Calculated properties

According to PBEsol, F6 Ga1 Ni1 (#148) (magnetic ordering: ferromagnetic) has a heat of formation of -2.0 eV/atom. According to OFR2, Ni1 P2 Pd1 Zr4 (#6) (remark: doubtful: it includes the strain energy of another functional's geometry) has a heat of formation of -1.0 eV/atom.